Crystal  Space group  Case  measured  Method  Remark  Result
Cs$_{2}$SrZn$_{2}$Se$_{2}$S$_{2}$  C2/m  -  -  HSE12  doubtful: it includes the strain energy of another functional's geometry  Cs$_{2}$SrZn$_{2}$Se$_{4}$–Cs$_{2}$SrZn$_{2}$S$_{4}$ mixing energy (C2/m endmembers as reference) -5.570 meV atom⁻¹
half-Heusler TaIrGe  -  -  -  DFT (PBEsol)  -  bulk modulus 217 GPa
ordered Cs$_{0.5}$Rb$_{0.5}$ZnSb  P$\bar{3}$m1  -  -  PET-OMat-S (machine-learned potential)  -  modulus of rigidity (Hill average) 16.44 GPa; Hill-averaged Young's modulus 39.73 GPa; single-crystal elastic constant C11 67.60 GPa; single-crystal elastic constant C12 17.39 GPa; single-crystal elastic constant C13 5.12 GPa; single-crystal elastic constant C33 31.87 GPa
NiAs-type PtSn  P6$_{3}$/mmc  +0.75% biaxial strain in the (0001) plane  unstrained PtSn (NiAs type, P63/mmc): a = 4.103, c = 5.428 Å; unstrained PtSn (niggliite, nickeline group, P63/mmc): density 13.18 g/cm³  r2SCAN meta-GGA  -  unit-cell parameter a 4.167 angstrom; cell parameter along the c axis 5.455 angstrom; mass density 12.71 g cm⁻³; avg. NN distance r$_{NN}$ 2.746 angstrom; shortest bond length from Pt to its first coordination sphere 2.727 angstrom; largest Pt–ligand distance in the first coordination shell 2.765 angstrom